Calculated properties

hydrogen interstitial defect in a-In-W-O, In/W = 5/1, sample average / HSE06 (relaxed in HSE06) (remark: a learned potential made the glass; the activation energy is too high, to judge by measurements on In-Ga-Zn oxides) / long-range migration barrier from the deepest site (charge +1): 1.39 eV
vacant O site in amorphous Ga–Zn oxide (Ga:Zn = 1:5), 150-atom supercell, sample 6 / HSE06 (relaxed in HSE06) (remark: a learned potential made the glass; not checked against measurements; corrected for the glass's own relaxation) / long-range migration barrier from the deepest site (charge +2): 1.64 eV
interstitial H in amorphous In2O3 (in cells of 150 atoms), 150-atom supercell, sample 6 / HSE06 (relaxed in HSE06) (remark: a learned potential made the glass; the activation energy is too high, to judge by measurements on In-Ga-Zn oxides) / long-range migration barrier from the deepest site (charge +1): 1.51 eV